DFT results

According to r²SCAN shifted to the HSE06 gap, cubic TiPdBa2O6 in Fm-3m has a direct absorption coefficient at 589 nm of 0.35 per μm and an ideal solar cell efficiency for a 0.5 μm thick absorber with direct absorption only of 19.6 %.
According to r²SCAN+U shifted to the HSE06 gap, quadruple perovskite Cr4Cu3BiO12 in Im-3 has a direct absorption coefficient at 589 nm of 39 per μm and an ideal solar cell efficiency for a 0.5 μm thick absorber with direct absorption only of 26.0 %.
According to r²SCAN shifted to the HSE06 gap, cubic OsNbLiGe in F-43m has a direct absorption coefficient at 589 nm of 21 per μm and an ideal solar cell efficiency for a 0.5 μm thick absorber with direct absorption only of 7.2 %.
At the r²SCAN shifted to the HSE06 gap level, NaCl-type NdN shows a direct absorption coefficient at 589 nm of 24 per μm and an ideal solar cell efficiency for a 0.5 μm thick absorber with direct absorption only of 17.2 %.